DFT results

formula	system	functional	result
gaseous BO	name: boron monoxide	ωB97M-V without VV10//ωB97X-D3(BJ)	permanent dipole moment 2.46 D
gaseous ReF3	-	PBE0-D3(BJ)	permanent dipole moment 0.00 D; energy of the highest-lying occupied molecular orbital -6.45 eV; calculated H-L gap 3.82 eV; ZPE correction to the electronic energy 16.5 kJ/mol; S° at T = 298 K 312 J/(mol K); harmonic wavenumber of the most intense infrared absorption 742 cm⁻¹
gaseous HfCl3(OiPr)	name: trichloro(isopropoxo)hafnium	ωB97M-V without VV10//ωB97X-D3(BJ)	permanent dipole moment 3.67 D
free pair of neutral silicon and manganese atoms	lowest state found, a positive value means Mn is the positive end of the dipole	scalar-relativistic r²SCAN	permanent dipole moment (PDM) at R = 0.15 Å -1.95 D; permanent dipole moment (PDM) at R = 0.2 Å -2.52 D; permanent dipole moment (PDM) at R = 0.25 Å -3.10 D; permanent dipole moment (PDM) at R = 0.3 Å 2.00 D; permanent dipole moment (PDM) at R = 0.35 Å 1.96 D; permanent dipole moment (PDM) at R = 0.4 Å 1.80 D
gaseous SnEt3	name: triethyltin	ωB97M-V without VV10//ωB97X-D3(BJ)	permanent dipole moment 0.35 D
gaseous NH2CH2CH2NH2	-	PBE0-D3(BJ)	total dipole moment 1.86 D; highest occupied molecular orbital (HOMO) level -6.58 eV; calculated H-L gap 6.34 eV; zero-point correction 292.3 kJ/mol; standard-state entropy at 298 K 303 J/(mol K)
gaseous SeMe(CF3)	name: methyl(trifluoromethyl)selenium	ωB97M-V without VV10//ωB97X-D3(BJ)	permanent dipole moment 2.34 D
gaseous Ru(C6H6)(chd)	chd: 1,3-cyclohexadiene	ωB97X-D3(BJ)	total dipole moment 2.07 D